monoclinic ZrO₂, magnesium replacing zirconium paired with yttrium replacing zirconium (MgZr–YZr), charge 0, spin 1/2, about C1 symmetry, nucleus: Zr with 7 O at 2.06 to 2.32 Å, 2.32 Å from the atom with the most spin by PBEsol on HSE06 geometries (remark: the isotropic part lacks core polarization) → ⁹¹Zr anisotropic hyperfine coupling constant b (A∥ = a + 2b) -0.54 MHz